Computed values

crystal & space group & functional & remark & result \\
\hline
C18H8F6N2 & #14 & HSE & - & theoretical band gap 3.1 eV \\
ordered ZrFeRhGa0.5Al0.5 & #115 & r2SCAN+SOC & - & magnetocrystalline anisotropy constant -0.64 MJ/m³; magnetocrystalline energy -0.24 meV per magnetic atom \\
SrMnCoP2 & I-4m2 & r²SCAN & - & D(E_F) 0.33 per eV per atom \\
Sc2NiSi & #11 & r²SCAN & - & plasma frequency ω_p 1.88 eV; RMS Fermi velocity 3.65 ×10⁵ m/s; ρ_0λ product 54.8 ×10⁻¹⁶ Ω m²; lowest plasma frequency ω_p 0.84 eV; largest principal value of ω_p 2.79 eV; product of bulk resistivity and mean free path (ρ_0λ) along the optimal axis 27.7 ×10⁻¹⁶ Ω m² \\
Y2MnIr4Si3 & P-4m2 & r²SCAN & - & ⟨q_Bader⟩(Y) 1.83 e; ⟨q_Bader⟩(Mn) 0.71 e; ⟨q_Bader⟩(Ir) -1.86 e; ⟨q_Bader⟩(Si) 1.02 e \\
C10H12O3 & #4 & r2SCAN+rVV10 & - & K_0 16 GPa \\
TiNbPd2 & #123 & r²SCAN & - & unsigned quadrupole coupling constant (QCC) of Pd 6.27 MHz; position of the highest-frequency peak in the palladium NQR spectrum 1.88 MHz \\
SrMg5Zn2 & Immm & r²SCAN & - & unscreened Drude plasma energy 5.84 eV; minimum Drude plasma frequency over polarization directions 5.28 eV; lowest plasmon energy ħω_pl 10.73 eV; LSPR quality factor −ε′/ε″ (λ = 633 nm) 0.98; α_s (opaque sample) 25 %; daylight transmission at 10 nm thickness 24 % \\
Na3Mg2UTe6 & #12 & r2SCAN+rVV10 & - & NN Mg–Te separation 2.98 angstrom; NN U–Te separation 3.00 angstrom; NN Na–Te separation 3.19 angstrom \\
Zr2AuIn & P4/mmm & r²SCAN & - & ε_2^inter(0.5 eV) 64; ε_2^inter(0.75 eV) 45; ε_2^inter(1 eV) 38; ε_2^inter(1.25 eV) 27; ε_2^inter(1.5 eV) 20; ε_2^inter(2 eV) 12 \\
LaPd2In2 & #11 & r²SCAN & - & average volume per atom 23 Å³/atom \\
K2BaSrBr6 & P21/c & r2SCAN+rVV10 & - & average volume per atom 37 Å³/atom \\
Ba4SiAs4 & P-43n & r2SCAN+rVV10 & - & dE_g/dP -22.6 meV/GPa; theoretical dE_g/d ln V 0.95 eV; theoretical logarithmic volume derivative of the minimum direct bandgap 0.72 eV; bulk modulus (K) 41.8 GPa \\
CaYZn & #107 & r²SCAN & - & average interband dielectric loss factor ε″ over the 800–2500 nm band 37 \\
SrRhIrGa2 & #129 & r²SCAN & - & NN Rh–Ga separation 2.49 angstrom; NN Ir–Ga separation 2.52 angstrom; NN Sr–Rh separation 3.26 angstrom \\
NiRhPt & Cmcm & r²SCAN & - & enthalpy of formation 0.0 eV per atom \\
TaPd5Zn4 & #123 & r²SCAN & - & average volume per atom 14 Å³/atom \\
Ba2In6Sn & #164 & r²SCAN & - & λ_dip (reflectance) 520 nm; dip reflectance 59 % \\
C8H16N2O2 & #14 & r2SCAN+rVV10 & - & principal EFG component V_zz at the O site -13.8 ×10²¹ V/m²; EFG asymmetry (O) 0.48; unsigned quadrupole coupling constant (QCC) of O 8.53 MHz; position of the highest-frequency peak in the oxygen NQR spectrum 2.46 MHz; principal EFG component V_zz at the N site -9.12 ×10²¹ V/m²; EFG asymmetry (N) 0.95 \\
ScCo2Al & #123 & r²SCAN & - & scandium 3d density of states at the Fermi energy per eV per scandium atom 0.31; cobalt 3d density of states at the Fermi energy per eV per cobalt atom 0.47; aluminum 3p density of states at the Fermi energy per eV per aluminum atom 0.21 \\
Fe2O(SO4)2 & #12 & r2SCAN+U & - & energy offset ΔE to the next same-spin valence band 0.01 eV \\
Li3NdTm2Se6 & #12 & r2SCAN shifted to the HSE06 gap & 4f levels left out & theoretical absorption onset energy minus bandgap 1.10 eV; direct absorption onset at α = 10 μm⁻¹ 3.54 eV; α_direct at λ = 589 nm 0.00 per μm; ideal PCE at 0.5 μm absorber thickness (direct transitions only) 1.4 % \\
Fr2NaMnAs2 & #72 & r2SCAN+rVV10 & - & enthalpy of formation -0.6 eV per atom \\
ZrGaH & #62 & r²SCAN & - & average volume per atom 13 Å³/atom \\
Nb3Fe8Al & #160 & r²SCAN & - & mean Bader basin volume V_Bader of Nb 14.8 Å³; mean Bader basin volume V_Bader of Fe 13.1 Å³; mean Bader basin volume V_Bader of Al 10.8 Å³ \\
Sr2LaBiO6 & #148 & r²SCAN & - & B/G 2.22; longitudinal acoustic velocity 5.25 km/s; transverse sound velocity 2.78 km/s; average elastic wave velocity v_m 3.11 km/s; θ_D 366 K; minimum lattice thermal conductivity 0.94 W/mK \\
Ti2MnPt3 & #123 & r²SCAN & - & principal EFG component V_zz at the Ti site 0.04 ×10²¹ V/m²; principal EFG component V_zz at the Mn site -0.76 ×10²¹ V/m²; EFG asymmetry (Mn) 0.00; unsigned quadrupole coupling constant (QCC) of Mn 6.07 MHz; position of the highest-frequency peak in the manganese NQR spectrum 1.82 MHz \\
Ba10Y5Cu15O34 & P-1 & r²SCAN & - & NN Cu–O separation 1.80 angstrom; NN Y–O separation 2.37 angstrom; NN Ba–O separation 2.69 angstrom \\
ordered Mg0.75Cd0.25Br2 & #166 & r2SCAN+rVV10 & - & electron density-of-states effective mass 0.39 m_0; conduction-band effective DOS at 300 K 6.1e+18 per cm³; CB1–CB2 separation 1.31 eV; effective mass of a hole (m*_h) 2.6 m_0; hole DOS mass m_dh 8.2 m_0; effective density of states in the valence band at 300 K 5.9e+20 per cm³ \\
GdCrI6 & C2 & r2SCAN+U+rVV10 shifted to the HSE06 gap & - & theoretical absorption onset energy minus bandgap 0.21 eV; direct absorption onset at α = 10 μm⁻¹ 2.23 eV; α_direct at λ = 589 nm 2.2 per μm; ideal PCE at 0.5 μm absorber thickness (direct transitions only) 18.7 % \\
Ca6SbAs2I3 & #12 & r2SCAN+rVV10 & - & unsigned quadrupole coupling constant (QCC) of As 24.8 MHz; position of the highest-frequency peak in the arsenic NQR spectrum 12.4 MHz \\
KRh2SbAs & I4mm & r²SCAN & - & principal EFG component V_zz at the K site -1.07 ×10²¹ V/m²; EFG asymmetry (K) 0.00; unsigned quadrupole coupling constant (QCC) of K 1.56 MHz; position of the highest-frequency peak in the potassium NQR spectrum 0.778 MHz; principal EFG component V_zz at the Rh site 2.63 ×10²¹ V/m²; EFG asymmetry (Rh) 0.02 \\